DFT results

According to r2SCAN with half a core hole, an O atom (neighbours Ga at 2.02 Å (which has 4 O), Zn at 2.03 Å (4 O), In at 2.14 Å (5 O), In at 2.15 Å (5 O); 2.39 Å from the defect) at an O vacancy (charge 0; the missing O was bonded to 1 In, 1 Ga and 2 Zn; nearest metals Ga at 1.7 Å, In at 1.8 Å, Zn at 1.9 Å, Zn at 2.8 Å and Zn at 2.9 Å) in a-In–Ga–Zn–O with cation ratio In:Ga:Zn = 5:1:6 (1 eV broadening, energy scale calibrated to ZnO's measured peak) (remark: not checked against measurements; a learned potential made the glass) has a maximum cross-section σ_max of the 1st of 2 O K-edge absorption peaks of 1.16 Mb and an oxygen K-edge photoabsorption cross section at peak 2 of 2 of 0.86 Mb. According to LAK with a full core hole on r2SCAN geometries, an O atom (neighbours Ga at 1.87 Å (which has 5 O), In at 2.09 Å (6 O), In at 2.19 Å (5 O)) in a-In–Ga–Zn–O with cation ratio In:Ga:Zn = 10:1:1 (defect-free, quenched sample 3, 1 eV broadening, energy scale calibrated to ZnO's measured peak) (remark: not checked against measurements; a learned potential made the glass) has a maximum cross-section σ_max of the 1st of 2 O K-edge absorption peaks of 0.90 Mb and an oxygen K-edge photoabsorption cross section at peak 2 of 2 of 0.64 Mb. According to LAK with a full core hole on r2SCAN geometries, an O atom (of a hydroxyl; neighbours Ga at 1.87 Å (which has 4 O), In at 2.26 Å (6 O); H at 0.983 Å; 0.98 Å from the defect) at interstitial H (charge +1; as a hydroxyl; nearest metals Ga at 2.4 Å, Ga at 2.6 Å, In at 2.7 Å, In at 2.8 Å and Ga at 2.9 Å) in a-InGaZnO4 model prepared by cooling at 270 K/ps (1 eV broadening, energy scale calibrated to ZnO's measured peak) (remark: not checked against measurements; a learned potential made the glass) has a maximum cross-section σ_max of the 1st of 2 O K-edge absorption peaks of 0.93 Mb and an oxygen K-edge photoabsorption cross section at peak 2 of 2 of 1.69 Mb. At the LAK with a full core hole on r2SCAN geometries level, an O atom (neighbours Ga at 1.90 Å (which has 4 O), In at 2.24 Å (5 O), In at 2.24 Å (6 O), In at 2.30 Å (6 O)) in amorphous InGaO_x (In/Ga = 3/1) (defect-free, quenched sample 2, 1 eV broadening, energy scale calibrated to ZnO's measured peak) (remark: not checked against measurements; a learned potential made the glass) shows a maximum cross-section σ_max of the 1st of 2 O K-edge absorption peaks of 1.41 Mb and an oxygen K-edge photoabsorption cross section at peak 2 of 2 of 0.71 Mb. According to r2SCAN with a full core hole, an O atom (neighbours Ga at 1.83 Å (which has 5 O), In at 2.05 Å (5 O), In at 2.12 Å (5 O)) in amorphous InGaO_x (In/Ga = 1/1) (defect-free, quenched sample 4, 1 eV broadening, energy scale calibrated to ZnO's measured peak) (remark: not checked against measurements; a learned potential made the glass) has a maximum cross-section σ_max of the 1st of 2 O K-edge absorption peaks of 0.77 Mb and an oxygen K-edge photoabsorption cross section at peak 2 of 2 of 1.21 Mb. At the r2SCAN with a full core hole level, an O atom (neighbours Ga at 1.82 Å (which has 4 O), Zn at 1.87 Å (4 O), Ga at 1.88 Å (3 O); 3.06 Å from the defect) at an O vacancy (charge 0; the missing O was bonded to 3 Ga; nearest metals Ga at 1.4 Å, Ga at 1.7 Å, Ga at 1.9 Å, Zn at 3.5 Å and Zn at 3.5 Å) in a-In–Ga–Zn–O with cation ratio In:Ga:Zn = 1:3:2 (1 eV broadening, energy scale calibrated to ZnO's measured peak) (remark: not checked against measurements; a learned potential made the glass) shows a maximum cross-section σ_max of the 1st of 3 O K-edge absorption peaks of 1.10 Mb, an oxygen K-edge photoabsorption cross section at peak 2 of 3 of 1.11 Mb and an O K-edge absorption cross section at the 3rd of 3 peaks of 0.52 Mb. At the r2SCAN with half a core hole level, an O atom (neighbours In at 2.07 Å (which has 5 O), In at 2.12 Å (6 O), In at 2.23 Å (5 O), In at 2.28 Å (5 O); 2.43 Å from the defect) at an O vacancy (charge +2; the missing O was bonded to 3 In; nearest metals In at 2.1 Å, In at 2.4 Å, In at 2.5 Å, Ga at 3.1 Å and Zn at 3.5 Å) in a-In–Ga–Zn–O with cation ratio In:Ga:Zn = 5:1:3 (1 eV broadening, energy scale calibrated to ZnO's measured peak) (remark: not checked against measurements; a learned potential made the glass) shows a maximum cross-section σ_max of the 1st of 5 O K-edge absorption peaks of 0.94 Mb, an oxygen K-edge photoabsorption cross section at peak 2 of 5 of 0.85 Mb, an O K-edge absorption cross section at the 3rd of 5 peaks of 0.86 Mb, a σ_peak (O K-edge, peak 4 of 5) of 0.76 Mb and a σ_peak (O K-edge, peak 5 of 5) of 0.63 Mb. At the r2SCAN with a full core hole level, an O atom (neighbours Zn at 1.91 Å (which has 4 O), Zn at 1.98 Å (3 O), In at 2.11 Å (6 O)) in a-In–Ga–Zn–O with cation ratio In:Ga:Zn = 2:2:1 (defect-free, quenched sample 3, 1 eV broadening, energy scale calibrated to ZnO's measured peak) (remark: not checked against measurements; a learned potential made the glass) shows a maximum cross-section σ_max of the 1st of 3 O K-edge absorption peaks of 0.88 Mb, an oxygen K-edge photoabsorption cross section at peak 2 of 3 of 0.74 Mb and an O K-edge absorption cross section at the 3rd of 3 peaks of 0.35 Mb. According to r2SCAN with half a core hole, an O atom (neighbours Zn at 1.94 Å (which has 4 O), In at 2.07 Å (5 O), In at 2.19 Å (6 O), Ga at 2.32 Å (5 O)) in a-In–Ga–Zn–O with cation ratio In:Ga:Zn = 2:1:1 (defect-free, quenched sample 1, 1 eV broadening, energy scale calibrated to ZnO's measured peak) (remark: not checked against measurements; a learned potential made the glass) has a maximum cross-section σ_max of the 1st of 3 O K-edge absorption peaks of 0.97 Mb, an oxygen K-edge photoabsorption cross section at peak 2 of 3 of 0.88 Mb and an O K-edge absorption cross section at the 3rd of 3 peaks of 0.85 Mb. At the r2SCAN with a full core hole level, an O atom (neighbours Zn at 2.01 Å (which has 4 O), Zn at 2.02 Å (4 O), Zn at 2.05 Å (4 O), Zn at 2.07 Å (4 O); 1.93 Å from the defect) at an O vacancy (charge +2; the missing O was bonded to 4 Zn; nearest metals Zn at 2.0 Å, Zn at 2.1 Å, Zn at 2.2 Å, Zn at 2.8 Å and Zn at 3.3 Å) in amorphous In-Ga-Zn oxide (In:Ga:Zn = 1:1:4) (1 eV broadening, energy scale calibrated to ZnO's measured peak) (remark: not checked against measurements; a learned potential made the glass) shows a maximum cross-section σ_max of the 1st of 3 O K-edge absorption peaks of 1.24 Mb, an oxygen K-edge photoabsorption cross section at peak 2 of 3 of 0.59 Mb and an O K-edge absorption cross section at the 3rd of 3 peaks of 0.57 Mb. At the LAK with a full core hole on r2SCAN geometries level, an O atom (of a hydroxyl; neighbours Zn at 2.16 Å (which has 4 O), In at 2.25 Å (5 O), Zn at 2.26 Å (5 O); H at 0.974 Å; 0.97 Å from the defect) at interstitial H (charge +1; as a hydroxyl; nearest metals Zn at 2.2 Å, Zn at 2.3 Å, In at 2.7 Å, In at 2.8 Å and Zn at 2.9 Å) in amorphous InZnO_x (In/Zn = 1/3) (1 eV broadening, energy scale calibrated to ZnO's measured peak) (remark: not checked against measurements; a learned potential made the glass) shows a maximum cross-section σ_max of the 1st of 2 O K-edge absorption peaks of 1.59 Mb and an oxygen K-edge photoabsorption cross section at peak 2 of 2 of 0.89 Mb. At the r2SCAN with a full core hole level, an O atom (neighbours Zn at 1.98 Å (which has 5 O), Ga at 2.01 Å (5 O), In at 2.18 Å (5 O), In at 2.25 Å (5 O); 2.79 Å from the defect) at an O vacancy (charge +2; the missing O was bonded to 3 In; nearest metals In at 2.3 Å, In at 2.5 Å, In at 2.7 Å, Ga at 3.3 Å and Ga at 3.9 Å) in a-In–Ga–Zn–O with cation ratio In:Ga:Zn = 1:2:1 (1 eV broadening, energy scale calibrated to ZnO's measured peak) (remark: not checked against measurements; a learned potential made the glass) shows a maximum cross-section σ_max of the 1st of 5 O K-edge absorption peaks of 0.90 Mb, an oxygen K-edge photoabsorption cross section at peak 2 of 5 of 0.86 Mb, an O K-edge absorption cross section at the 3rd of 5 peaks of 0.57 Mb, a σ_peak (O K-edge, peak 4 of 5) of 0.58 Mb and a σ_peak (O K-edge, peak 5 of 5) of 0.46 Mb. At the r2SCAN with a full core hole level, an O atom (neighbours Ga at 1.82 Å (which has 4 O), Zn at 2.01 Å (4 O), In at 2.08 Å (4 O); 2.77 Å from the defect) at an O vacancy (charge +2; the missing O was bonded to 1 Ga and 3 Zn; nearest metals Ga at 2.1 Å, Zn at 2.2 Å, Zn at 2.3 Å, Zn at 2.7 Å and Zn at 3.2 Å) in a-In–Ga–Zn–O with cation ratio In:Ga:Zn = 2:1:2 (1 eV broadening, energy scale calibrated to ZnO's measured peak) (remark: not checked against measurements; a learned potential made the glass; includes a lasting rearrangement of the glass) shows a maximum cross-section σ_max of the 1st of 3 O K-edge absorption peaks of 0.83 Mb, an oxygen K-edge photoabsorption cross section at peak 2 of 3 of 0.86 Mb and an O K-edge absorption cross section at the 3rd of 3 peaks of 0.46 Mb. According to LAK with a full core hole on r2SCAN geometries, an O atom (neighbours Zn at 1.89 Å (which has 4 O), Zn at 1.99 Å (5 O), In at 2.15 Å (5 O), In at 2.39 Å (4 O); 3.57 Å from the defect) at an O vacancy (charge 0; the missing O was bonded to 2 In and 1 Ga; nearest metals In at 1.7 Å, In at 1.9 Å, Ga at 2.3 Å, In at 3.3 Å and In at 3.7 Å) in a-In–Ga–Zn–O with cation ratio In:Ga:Zn = 3:1:2 (1 eV broadening, energy scale calibrated to ZnO's measured peak) (remark: not checked against measurements; a learned potential made the glass; it may ionize in a larger cell) has a maximum cross-section σ_max of the 1st of 3 O K-edge absorption peaks of 1.12 Mb, an oxygen K-edge photoabsorption cross section at peak 2 of 3 of 0.55 Mb and an O K-edge absorption cross section at the 3rd of 3 peaks of 0.53 Mb. According to r2SCAN with half a core hole, the mean spectrum of 8 random O atoms in a-In–Ga–Zn–O with cation ratio In:Ga:Zn = 1:1:2 (defect-free, quenched sample 3, 1 eV broadening, energy scale calibrated to ZnO's measured peak) (remark: not checked against measurements; a learned potential made the glass) has an O K-edge peak absorption cross section (single peak) of 1.18 Mb. According to r2SCAN with a full core hole, an O atom (neighbours Zn at 2.01 Å (which has 4 O), Ga at 2.06 Å (5 O), Zn at 2.16 Å (5 O), In at 2.21 Å (6 O)) in a-In–Ga–Zn–O with cation ratio In:Ga:Zn = 1:3:6 (defect-free, quenched sample 4, 1 eV broadening, energy scale calibrated to ZnO's measured peak) (remark: not checked against measurements; a learned potential made the glass) has a maximum cross-section σ_max of the 1st of 3 O K-edge absorption peaks of 1.26 Mb, an oxygen K-edge photoabsorption cross section at peak 2 of 3 of 0.88 Mb and an O K-edge absorption cross section at the 3rd of 3 peaks of 0.59 Mb. At the r2SCAN with half a core hole level, an O atom (neighbours Ga at 1.88 Å (which has 5 O), Ga at 1.91 Å (5 O), Ga at 1.99 Å (5 O)) in non-crystalline Ga2O3 (defect-free, quenched sample 1, 1 eV broadening, energy scale calibrated to ZnO's measured peak) (remark: not checked against measurements; a learned potential made the glass) shows a maximum cross-section σ_max of the 1st of 3 O K-edge absorption peaks of 0.96 Mb, an oxygen K-edge photoabsorption cross section at peak 2 of 3 of 0.79 Mb and an O K-edge absorption cross section at the 3rd of 3 peaks of 1.19 Mb. At the LAK with a full core hole on r2SCAN geometries level, an O atom (neighbours Zn at 2.04 Å (which has 4 O), Zn at 2.07 Å (4 O), In at 2.15 Å (5 O), In at 2.21 Å (6 O); 2.74 Å from the defect) at an O vacancy (charge 0; the missing O was bonded to 2 In and 2 Zn; nearest metals Zn at 1.6 Å, In at 2.0 Å, Zn at 2.1 Å, In at 2.3 Å and Zn at 3.4 Å) in amorphous InZnO_x (In/Zn = 1/1) (1 eV broadening, energy scale calibrated to ZnO's measured peak) (remark: not checked against measurements; a learned potential made the glass; it may ionize in a larger cell) shows a maximum cross-section σ_max of the 1st of 2 O K-edge absorption peaks of 0.82 Mb and an oxygen K-edge photoabsorption cross section at peak 2 of 2 of 0.93 Mb. At the r2SCAN with a full core hole level, an O atom (neighbours In at 2.09 Å (which has 5 O), In at 2.09 Å (6 O), In at 2.11 Å (5 O)) in amorphous In2O3 (defect-free, quenched sample 1, 1 eV broadening, energy scale calibrated to ZnO's measured peak) (remark: not checked against measurements; a learned potential made the glass) shows a maximum cross-section σ_max of the 1st of 2 O K-edge absorption peaks of 0.87 Mb and an oxygen K-edge photoabsorption cross section at peak 2 of 2 of 0.86 Mb.